V-Fe-Al compound V5Fe6Al in #71 by r²SCAN -> formation energy -0.10 eV per atom
C8H12N8O5 in P-1 by r²SCAN+rVV10 -> formation energy -0.51 eV per atom
Al2SbAs in P-4m2 by r²SCAN+rVV10 -> formation energy -0.39 eV per atom
TlTaI6 in C2/c by r²SCAN+rVV10 -> formation energy -0.58 eV per atom
La-Fe-Ga compound LaFe3Ga2 in #191 by r²SCAN -> formation energy -0.15 eV per atom
RbCu2(SO4)2(OH)·H2O in #8 by r²SCAN+U -> formation energy -1.43 eV per atom
lanthanum yttrium germanide (La2YGe2) in #12 by r²SCAN -> formation energy -0.84 eV per atom
Ag-Zn-In compound Ag9Zn2In in #123 by r²SCAN -> formation energy -0.02 eV per atom
TiK2I2Br4 in #12 by r²SCAN+rVV10 -> formation energy -1.51 eV per atom
cobalt manganese selenide (CoMnSe4) in #10 by r²SCAN+rVV10 -> formation energy -0.48 eV per atom
Ti-Rh-Pt compound Ti4Rh3Pt2 in #12 by r²SCAN -> formation energy -0.83 eV per atom
Sc-Cu-Ag compound Sc2CuAg in #123 by r²SCAN -> formation energy -0.24 eV per atom
samarium rhodium silicide (SmRh3Si2) in #191 by r²SCAN -> formation energy -1.09 eV per atom
ordered Zr0.8Ti0.2Rh in #123 by r²SCAN -> formation energy -0.78 eV per atom
LiLa5Te8 in I-4 by r²SCAN+rVV10 -> formation energy -1.80 eV per atom
strontium indium germanide (Sr3In4Ge2) in #12 by r²SCAN -> formation energy -0.57 eV per atom
dysprosium tin germanide (DySnGe) in #63 by r²SCAN -> formation energy -0.69 eV per atom
Ta-Nb-Mo-Rh compound TaNbMoRh in #99 by r²SCAN -> formation energy -0.32 eV per atom
La-Co-Sn compound LaCoSn3 in #65 by r²SCAN -> formation energy -0.43 eV per atom
Sr-Ag-Au compound Sr3AgAu3 in #12 by r²SCAN -> formation energy -0.70 eV per atom
V-Fe-Pd compound V2FePd in #123 by r²SCAN -> formation energy -0.06 eV per atom
La6InTe5 in C2/m by r²SCAN+rVV10 -> formation energy -1.65 eV per atom
PtBeSi in Pnma by r²SCAN -> formation energy -0.55 eV per atom
cerium niobium vanadium oxide (CeNb2VO8) in #65 by r²SCAN+U -> formation energy -3.02 eV per atom